First-principles data

* ZB GaN containing silicon dopants on 12.5% of cation sites and compensating cation vacancies at a site fraction of 4.17%, stress-free, one quasi-random Ga40Si6N48 cell: DFT-LDA (remark: not checked against measurements) energy referenced to the wurtzite polymorph 11.9 meV per formula unit
* La-doped zinc-blende GaN (16.7% of cations replaced), stress-free, one quasi-random Ga40La8N48 cell: DFT (r2SCAN) (remark: not checked against measurements) energy referenced to the wurtzite polymorph 39.8 meV per formula unit
* In-doped zinc-blende Al0.67Sc0.33N (2.08% of cations replaced), stress-free, one quasi-random Al31Sc16InN48 cell: DFT (PBEsol) (remark: not checked against measurements) energy referenced to the wurtzite polymorph 95.3 meV per formula unit
* vacancy-compensated Be-substituted B1-Al0.75Sc0.25N (dopant cation fraction 6.25%, 2.08% of N sites empty), stress-free, one quasi-random Al33Sc12Be3N47 cell: DFT-LDA (remark: the same calculation in r2SCAN+rVV10 missed its lab check) energy referenced to the wurtzite polymorph 57.3 meV per formula unit
* layered hexagonal GaN doped with 33.3 cat% Dy, held flat, stress-free, one quasi-random Ga32Dy16N48 cell: HSE06 on r2SCAN+rVV10 geometries (remark: not checked against measurements) energy referenced to the wurtzite polymorph 268.1 meV per formula unit
* Y-doped zinc-blende AlN (8.33% of cations replaced), stress-free, one quasi-random Al44Y4N48 cell: DFT (PBEsol) (remark: not checked against measurements) energy referenced to the wurtzite polymorph 62.2 meV per formula unit
* Lu-doped zinc-blende Ga0.75Sc0.25N (8.33% of cations replaced), stress-free, one quasi-random Ga32Sc12Lu4N48 cell: HSE06 on r2SCAN+rVV10 geometries (remark: not checked against measurements) energy referenced to the wurtzite polymorph 72.8 meV per formula unit
* layered hexagonal (held flat) GaN with compensating vacancies on 2.08% of the cation sites and compensating vacancies on 2.08% of the N sites, stress-free, Ga47N47 cell: DFT (r2SCAN) (remark: not checked against measurements) energy referenced to the wurtzite polymorph 424.2 meV per formula unit
* ZB Zn0.67Mg0.33O containing germanium dopants on 2.08% of cation sites and compensating cation vacancies at a site fraction of 2.08%, stress-free, one quasi-random Zn30Mg16GeO48 cell: DFT-LDA (remark: not checked against measurements) energy referenced to the wurtzite polymorph 28.2 meV per formula unit
* layered hexagonal GaN doped with 4.17 cat% Sc, held flat, stress-free, one quasi-random Ga46Sc2N48 cell: r2SCAN+rVV10 (remark: not checked against measurements) energy referenced to the wurtzite polymorph 450.7 meV per formula unit
* layered hexagonal (held flat) AlN with B on 16.7% of the cation sites, stress-free, one quasi-random Al40B8N48 cell: DFT-LDA (remark: not checked against measurements) energy referenced to the wurtzite polymorph 290.1 meV per formula unit
* layered hexagonal AlN doped with 16.7 cat% Yb, held flat, stress-free, one quasi-random Al40Yb8N48 cell: DFT-LDA (remark: not checked against measurements) energy referenced to the wurtzite polymorph 170.1 meV per formula unit
* layered hexagonal GaN doped with 4.17 cat% La, held flat, stress-free, one quasi-random Ga46La2N48 cell: HSE06 on r2SCAN+rVV10 geometries (remark: not checked against measurements) energy referenced to the wurtzite polymorph 467.9 meV per formula unit
* rock salt-type Ga0.75Sc0.25N:Y (16.7% of cations), stress-free, one quasi-random Ga28Sc12Y8N48 cell: DFT (r2SCAN) (remark: the same calculation in r2SCAN+rVV10 missed its lab check) energy referenced to the wurtzite polymorph 330.2 meV per formula unit
* layered hexagonal Ga0.75Sc0.25N doped with 2.08 cat% La, held flat, stress-free, one quasi-random Ga35Sc12LaN48 cell: DFT (r2SCAN) (remark: not checked against measurements) energy referenced to the wurtzite polymorph 280.8 meV per formula unit
* layered hexagonal (held flat) AlN with Zn on 12.5% of the cation sites and Hf on 12.5% of the cation sites, stress-free, one quasi-random Al36Zn6Hf6N48 cell: DFT-LDA (remark: not checked against measurements) energy referenced to the wurtzite polymorph 132.1 meV per formula unit